Computed values

We ran ωB97M-V//ωB97X-D3(BJ) on gaseous CuO2 (name: copper dioxide) (remark: not checked against measurements; the double hybrid and the other functionals disagree; a ground state's spin is unsure) and found that its IE_v is 10.76 eV, its electron affinity at the fixed neutral geometry is 3.33 eV and its AEA is 3.33 eV.